Calculated properties

crystal, symmetry, system, method, remark, WF [eV]
zirconium molybdenum carbide (Zr2Mo2C3), "R3m, rhombohedral", "(11-20)-oriented surface, 6.3 Å film", r²SCAN+SOC, -, 3.3
ScVB4, -, "(11-20) film, about 8 Å thick, with Y for the outermost Sc", hybrid DFT (HSE06), -, 3.8
Co-Cu-Al compound CoCu4Al5, "C2/m, monoclinic", "(100)-oriented surface, 10.0 Å film", DFT (r2SCAN), -, 4.1
Ca-Zn-Ga compound Ca3Zn2Ga, "P4/mmm, tetragonal", "(110)-oriented surface, 5.1 Å film", DFT (PBEsol), -, 2.9
SrCu3, -, "(11-20) film, about 10 Å thick, with Ag for the outermost Cu", hybrid DFT (HSE06), -, 3.3
RuB, -, "(10-10) film, about 12 Å thick, with P for the outermost B", hybrid DFT (HSE06), -, 5.2
Nb-Rh-Au compound NbRhAu, "I4mm, tetragonal", "(110)-oriented surface, 4.7 Å film", MGGAC, -, 4.8
Bi2In3SbTe9, -, "neutral Bi-site vacancy in a sheet, 30-atom cell", r²SCAN+rVV10+SOC, doubtful, 4.8
NaCl-type neptunium monosulfide(001) surface, -, 8.1 Å film, DFT (LDA), doubtful: the cell isn't fully relaxed, 3.1
Nb-Mo-Al compound Nb5Mo4Al, "P4/mmm, tetragonal", "(101)-oriented surface, 9.5 Å film", DFT (r2SCAN), -, 3.7
ytterbium nickel germanide (YbNi2Ge2), "I4/mmm, tetragonal", "(100)-oriented surface, 6.0 Å film", TASK, -, 3.6
Mg-Pt-Al compound MgPt2Al, "I4/mmm, tetragonal", "(100)-oriented surface, 6.1 Å film", HSE03+SOC, -, 4.4
Ti-In compound Ti3In2, "R-3m, rhombohedral", "(10-11)-oriented surface, 3.9 Å film", DFT (r2SCAN), -, 4.2
Sr-Mg-Al compound Sr3Mg2Al4, "C2/m, monoclinic", "(010)-oriented surface, 9.6 Å film", hybrid DFT (HSE06), -, 3.2
Sr-Mg-Ti-Pt compound SrMgTiPt2, "I-4m2, tetragonal", "(100)-oriented surface, 6.4 Å film", DFT (r2SCAN), -, 3.5
Ta-Nb compound Ta5Nb3, "P4/mmm, tetragonal", "(110)-oriented surface, 7.0 Å film", DFT (PBEsol), -, 4.8